ordered Hf<sub>0.5</sub>Zr<sub>0.5</sub>O<sub>2</sub> in Pc, O<sub>i</sub> defect, polar orthorhombic phase, Hf and Zr in alternate (001) planes, charge -1, spin 1/2, about C1 symmetry, nucleus: O with 1 O at 2.00 Å, 2 Hf at 2.07 to 2.44 Å and 2 Zr at 2.11 to 2.87 Å, part of the defect and with the most spin
functional: DD-PBE0 on HSE06 geometries
remark: this charge is never the stable one
isotropic ¹⁷O HFCC: -58.5 MHz
A<sub>dip</sub>(¹⁷O) (A∥ = A<sub>iso</sub> + 2A_dip): -88.1 MHz
eQV_zz/h at the ¹⁷O nucleus: -8.03 MHz
site spin magnetisation (Voronoi-cell integration): 0.537 electrons

InGaZnO<sub>4</sub> in P2/m, N<sub>O</sub>–Al<sub>Ga</sub>, Ga and Zn ordered in rows, charge +2, C1 but nearly Cs symmetry, local vibrational mode: the highest of 4 found about its light atoms, mainly a stretch of O-N
functional: HSE06 at r²SCAN's lattice
remark: its lab check passed, but had no case like this; the defect has a further local mode, which wasn't calculated
harmonic wavenumber: 1141 cm-1

amorphous In-Ga-Zn oxide (In:Ga:Zn = 5:1:3), O atom (bonded to 3 In and 1 Zn; to 3 In without the defect; 3.72 Å from the defect) at an O vacancy (charge 0; the missing O was bonded to 3 In; nearest metals In at 2.0 Å, Zn at 2.2 Å, In at 2.4 Å, In at 2.5 Å and In at 2.9 Å)
functional: r2SCAN meta-GGA
remark: such values missed their lab check; a learned potential made the glass; the structure isn't a minimum in HSE06; it may ionize in a larger cell
¹⁷O C_Q: -2.90 MHz
η (EFG): 0.33

aqueous cleavage of the Si-O bond of Si(OSi(OH)3)2(OH)-OSi(OH)3 (a cluster model of SiO2) by acid hydrolysis with H3O⁺, 3 additional explicit water molecules, 1 M etchant, associative mechanism
functional: r²SCAN-D4/SMD//B3LYP-D4
remark: this method missed its lab check; probably too high, as the hydronium must stay beside the bond
ΔG‡(25 °C, largest rise from reactants or any earlier minimum): 91.4 kJ/mol
log10 k (Eyring, per bond, k in s⁻¹, 25 °C, 1 M etchant): -3.2

NiSi2 in Fm-3m, slip by 1/2[1-10] on (111), between atomic planes 1.55 Å apart
functional: PBEsol on r²SCAN geometries
remark: not checked against measurements; the true top may lie between two points
unstable stacking fault energy γ<sub>usf</sub> with in-plane relaxation also allowed: 799 mJ/m²

Si(OEt)4 adsorbed on β-Si3N4(0001) with 6.0 F and 6.0 NH per nm², coverage 0.67 per nm², intact
functional: RPBE-D3//r²SCAN+rVV10
remark: not checked against measurements
ΔE<sub>ads</sub> (negative means binding): -0.73 eV

strained Si(001)-2x1:Cl (−1.5% in-plane, negative for compression), reaction H2(g) + Cl* → H* + HCl(g) (exchange with a surface group; the two bonds swap partners) at a surface Si atom, lateral cell area of 2.29 nm²
functional: transition-state theory on ωB97M-V//r²SCAN+rVV10 with a CCSD(T) cluster correction
remark: not checked against measurements
log₁₀ of the rate of crossing the barrier from the gas, per free site, in s⁻¹, at p = 1 Torr and T = 400 °C: -12.4
log₁₀ of the rate of crossing the barrier from the gas, per free site, in s⁻¹, at p = 1 Torr and T = 600 °C: -8.6
log₁₀ of the rate of crossing the barrier from the gas, per free site, in s⁻¹, at p = 1 Torr and T = 800 °C: -6.2
log₁₀ of the rate of crossing the barrier from the gas, per free site, in s⁻¹, at p = 1 Torr and T = 1000 °C: -4.5

gas-phase electron–GeOI collision process yielding the GeO⁺ fragment ion, a neutral I atom and 2 free electrons
functional: ωB97M-V//ωB97X-D3(BJ)
remark: not checked against measurements; unsure, as CCSD(T) disagrees
thermochemical threshold at 0 K: 10.90 eV

coherent epitaxial Mo film on Os(0001)
functional: r²SCAN+rVV10
lesser of the two principal misfit strains, relative to the layer's own bcc (110) (positive if stretched): -13.1 %
most tensile principal misfit strain, measured from its own bcc (110) (compression negative): 6.4 %
epitaxial strain relative to fcc (111) at the same volume per atom (positive = tensile): -2.5 %

fluorosilicate glass (SiOF) with 7% F (modelled as Si36F8O68), reaction Si-F + H2O → Si-OH + HF of one molecule with one Si-F bond, at one 1.58 Å bond picked for a low transition state, with the attacked Si bonded to 1 F and 3 O, and the leaving F to 1 Si
functional: r²SCAN+rVV10
remark: this method missed its lab check on reaction energies; the glass is a bond-switching model
Δ<sub>r</sub>G at 25 °C and gas partial pressures of 1 bar each, with the by-product released as a gas: 0.33 eV
Δ<sub>r</sub>G at 400 °C and gas partial pressures of 1 bar each, with the by-product released as a gas: 0.37 eV
Δ<sub>r</sub>G at 900 °C and gas partial pressures of 1 bar each, with the by-product released as a gas: 0.41 eV

SiC on Si-terminated TaSi<sub>2</sub>(10-12)
functional: RPBE//rev-vdW-DF2
remark: the same calculation in rev-vdW-DF2 missed its lab check
formation energy (gas-phase references: CH<sub>4</sub>, SiH<sub>4</sub>, H<sub>2</sub>): 1.19 eV

bond-breaking step that turns adsorbed CHOH into adsorbed HCO plus hydrogen adatom on Al/Co-terminated CoAl(110)
functional: harmonic transition-state theory on rev-vdW-DF2
remark: this method missed its lab check on barriers
base-10 logarithm of the forward reaction rate constant in s⁻¹ at 200 °C: 8.9
base-10 logarithm of the forward reaction rate constant in s⁻¹ at 300 °C: 9.8
base-10 logarithm of the forward reaction rate constant in s⁻¹ at 400 °C: 10.4
log10 of the backward rate constant in site⁻¹ s⁻¹ at 300 °C and unit coverages: -1.0